## bare Rh(111), S atom (bonded to H and C, and to 2 Rh of the surface) of intact adsorbed MeSH, coverage 1.01 per nm²
RPBE ΔSCF on r2SCAN+rVV10 geometries results
remark: not checked against measurements; at best metastable, as a reacted form is lower
core-level S 2p3/2 binding-energy shift (relative to S bonded to H and C in gaseous MeSH, after adding the adsorbate-free surface's work function): -0.36 eV

## TiSi2(001) (Strukturbericht C54, clean surface), S atom (bonded to 2 Si and Ti of the surface) of reacted SOCl2 (split into S (on Si and Ti), O (on Si and Ti) and 2 × Cl (on Ti)), surface coverage 0.64 nm⁻²
RPBE ΔSCF on r2SCAN+rVV10 geometries results
remark: not checked against measurements; the thin slab distorts; the surface is metastable, as it has a lower form; other products may be lower
ΔBE(S 2p3/2) vs. S bonded to O and 2 Cl in SOCl2(g) (adsorbate-free surface work function added): -8.27 eV

## bare (111) surface of cubic bixbyite In2O3, S atom (in SH; bonded to H, and to 2 In of the surface) of reacted H2S (split into SH (on In) and H (on O)), surface coverage 0.56 nm⁻²
HSE06 ΔSCF on r2SCAN+rVV10 geometries results
remark: not checked against measurements; other products may be lower
S 2p3/2 BE shift from S with 2 bonded H neighbors in H2S vapor: -2.85 eV

## bare anatase TiO2(101), S atom (bonded to H and C, and to Ti of the surface; donating an H bond to O) of intact adsorbed BuSH, coverage 0.86 per nm²
r2SCAN ΔSCF on r2SCAN+rVV10 geometries results
remark: not checked against measurements
core-level S 2p3/2 binding-energy shift (relative to S bonded to H and C in gaseous BuSH): -0.17 eV
initial-state part of the S 2p3/2 shift (relative to S bonded to H and C in gaseous BuSH): 1.44 eV
final-state (screening) part of the S 2p3/2 shift (relative to S bonded to H and C in gaseous BuSH): -1.61 eV

## bare, unpassivated (1-102) surface of the α polymorph of Al2O3, S atom (in SH; bonded to H, and to Al of the surface; accepting an H bond from O) of reacted H2S (split into SH (on Al) and H (on O)), surface coverage 0.82 nm⁻²
r2SCAN ΔSCF on r2SCAN+rVV10 geometries results
remark: not checked against measurements; other products may be lower
S 2p3/2 BE shift from S with 2 bonded H neighbors in H2S vapor: -3.16 eV
initial-state contribution to the S 2p3/2 core-level shift relative to S bonded to 2 H in gas-phase H2S: -1.32 eV
S 2p3/2 final-state shift (screening part only) vs. S bonded to 2 H in H2S(g): -1.84 eV

## pristine Cu2O (111) facet, S atom (in CH3O3S; bonded to 3 O and C; accepting an H bond from O) of reacted MeSO3H (split into CH3O3S (on Cu) and H (on O)), surface coverage 0.81 nm⁻²
PBEsol ΔSCF on r2SCAN+rVV10 geometries results
remark: not checked against measurements; another termination may be more stable; the surface is metastable, as it has a lower form; includes a rearrangement of the slab; other products may be lower; less sure, as electrons probably drifted into a level that the hole pulls down
ΔE_B(S 2p3/2) relative to gas-phase MeSO3H (S bound to 3 O and C): -1.66 eV